Calculated properties

| crystal | symmetry | theory | energy of formation [eV per atom] |
|---|---|---|---|
| LuCI | C2/m | r2SCAN+rVV10 | -0.97 |